First-principles data

With HSE06, we obtain for a (1 1 0)-oriented GeSi2 surface [I41/amd] (12.4 Å film, hydrogen-capped) an electron affinity of 3.5 eV.